Computed values

4H-SiC, O interstitial neighboring a C interstitial, 4H polytype, charge +1, spin 1/2, about Cs symmetry, nucleus: C with 1 O at 1.46 Å, 1 C at 1.48 Å and 2 Si at 1.86 Å, 1.48 Å from the atom with the most spin by HSE06 hybrid DFT => ¹³C hyperfine tensor eigenvalue with the smallest absolute value -12.9 MHz, principal ¹³C hyperfine coupling constant of intermediate magnitude -23.9 MHz, largest-magnitude principal component of the carbon-13 HFC tensor -26.2 MHz, core-polarization contribution to the ¹³C isotropic hyperfine coupling constant -1.79 MHz